Computed values

r2SCAN-D4//ωB97X-D3(BJ) run on gas-phase dissociative electron attachment e⁻ + HNiPr2 → NHiPr + iPr⁻, parent molecule: diisopropylamine (remark: not checked against measurements) finished: thermochemical threshold at 0 K = 3.42 eV